Computed values

Calculations on MnVSe3 (P21/m, no. 11) (ε_biax = +2.25% in the (001) plane, all other strains zero) with r2SCAN meta-GGA yield a magnetic moment of 0.00 μB per atom.

With r2SCAN meta-GGA, we obtain for Cu3NbSe4 (I-42m) a volume of 21.8 Å³ per atom.